Fr3TeS (P-6, no. 174)
functional: DFT (r2SCAN)
theoretical band gap: 1.87 eV

Pt7Co (Fm-3m, no. 225)
functional: DFT (LDA)
theoretical band gap: 0.00 eV

GeSi5N8 (F-43m), -0.8% uniaxial strain along [111]
functional: hybrid DFT (HSE06)
theoretical band gap: 4.81 eV

In2Si2O7 (Fd-3m)
functional: hybrid DFT (HSE06)
theoretical band gap: 3.78 eV

Y2SSe2 (Immm, no. 71)
functional: hybrid DFT (HSE06)
theoretical band gap: 1.94 eV

Li2RbPBr6 (R-3, no. 148)
functional: PBE0
theoretical band gap: 4.32 eV

CuScLa2 (P4mm, no. 99)
functional: hybrid DFT (HSE06)
theoretical band gap: 0.00 eV

Mo3N2 (R-3c, no. 167)
functional: HSE12
theoretical band gap: 0.00 eV

CdCs2GeS4 (I-4, no. 82)
functional: SCAN
theoretical band gap: 2.53 eV

ordered In0.5Al0.5P0.25As0.75 (Cm, no. 8), on the lattice of Ga2Al2PAs3
functional: N12-SX
theoretical band gap: 1.67 eV

AlCo2Si (Fm-3m, no. 225), +0.8% biaxial strain in the (110) plane
functional: HISS
theoretical band gap: 0.00 eV

ordered Ge0.25Sn0.75S1.75Se0.25 (P3m1, no. 156)
functional: hybrid DFT (HSE06)
theoretical band gap: 0.80 eV